At the DFT-r2SCAN level, KH2Te (Cmcm) shows an enthalpy of formation of -0.43 eV atom⁻¹.
At the DFT-r2SCAN level, Hf2Ti4TaNb2 (P-1, triclinic) shows a C_abs/V of a small sphere in water (400–700 nm) of 11 μm²/μm³ and a C_abs/V of a small sphere in water (700–1350 nm) of 3.7 μm²/μm³.
According to r2SCAN+rVV10, USbSe (P4/nmm, tetragonal) has a colour parameter L* of 63, a colour parameter a* of 9, a color parameter b* of -4 and a C* of 10.
According to r2SCAN + spin-orbit coupling, CsAlP2Se7 (C2, monoclinic) has a spin splitting of the valence band of 15 meV, a conduction-band spin splitting of 13 meV and a SOC-induced spin-splitting parameter α (conduction band) of 0.30 eV Å.
At the DFT-r2SCAN level, La2MgZn4In3 (P-4m2) shows an imaginary part of the interband dielectric function at 3 eV of 14 and an imaginary part of the interband dielectric function at 5 eV of 6.0.
At the DFT-r2SCAN level, RuO(SO4) (C2/c, monoclinic) shows a Pugh's ratio B/G of 1.38, a longitudinal elastic wave velocity (v_l) of 6.30 km s⁻¹, a transverse sound velocity of 3.83 km s⁻¹, an average acoustic velocity of 4.23 km s⁻¹, a Θ_D of 557 K and a minimum lattice thermal conductivity of 1.5 W/(m K).
According to GW (G0W0@r2SCAN), α-iodic acid has a calculated band gap of 5.20 eV.
At the DFT-r2SCAN level, Li3RaP2 (C2/m, monoclinic) shows a conduction-band density-of-states effective mass of 1.6 m_0, an effective density of states in the conduction band at room temperature of 4.9e+19 per cm³, a ΔE to next CB of 0.84 eV, an effective mass of holes of 0.81 m_0, a valence band DOS mass of 1.8 m_0 and an effective density of states in the valence band at room temperature of 5.8e+19 per cm³.
At the DFT-r2SCAN level, Sc3Ni5Ga6 (Pmmn) shows an average Bader charge of Sc of 1.58 e, an average Bader charge of Ni of -0.78 e and an average Bader charge of Ga of -0.14 e.
At the DFT-r2SCAN level, NiPt2 (C2/m, monoclinic) shows a calculated E_g^SOC of 0.00 eV.
According to r2SCAN+U shifted to the HSE06 gap, TlInUCl6 (P-31c, trigonal) has an ordinary refractive index at 589 nm of 1.88 and a refractive index at 589 nm for light polarized along c of 1.81.
According to r2SCAN shifted to the HSE06 gap, Ba2LaAuO6 (Fm-3m) has an absorption threshold for vertical transitions at α = 10 μm⁻¹ of 4.02 eV, a 589 nm absorption coefficient due to k-conserving transitions of 0.00 per μm and an ideal solar cell efficiency for a 0.5 μm thick absorber with direct absorption only of 0.4 %.
According to r2SCAN+U, CaFeP2O7 (P-1, triclinic) has a hole eff. mass (c direction) of 34 m_0.
According to DFT-r2SCAN, SrCu3O4 (Cmmm, orthorhombic) has a dE_g/dP of 1.0 meV/GPa, a calculated ∂E_g/∂(ln V) of -0.07 eV, a calculated derivative of the smallest direct gap with respect to ln V of 0.06 eV, a volume dependence of the magnetic moment, ∂ln m/∂ln V of 0.11 and a B of 69.7 GPa.
According to r2SCAN+rVV10 shifted to the HSE06 gap, Rb2TlBr5 (I4mm) has an ordinary refractive index at 589 nm of 2.15 and a refractive index at 589 nm for light polarized along c of 1.91.
At the DFT-r2SCAN level, CaCu3Rh4O12 (Im-3, cubic) shows an imaginary part of the interband dielectric function at 3 eV of 9.2 and an imaginary part of the interband dielectric function at 5 eV of 4.8.